Calculated properties

amorphous InGaZnO4 of low density (4.75 g/cm³), O atom (bonded to 4 Zn; 3.82 Å from the defect) at interstitial H (charge -1; as a hydroxyl; nearest metals Zn at 2.4 Å, In at 2.5 Å, Zn at 2.5 Å, Zn at 2.9 Å and Ga at 3.1 Å) | LAK on r²SCAN geometries (remark: such values missed their lab check; a learned potential made the glass; metals trap two of the electrons, and in HSE06 such forms are almost never as stable as charge +1) | ¹⁷O quadrupolar coupling constant C_Q 1.53 MHz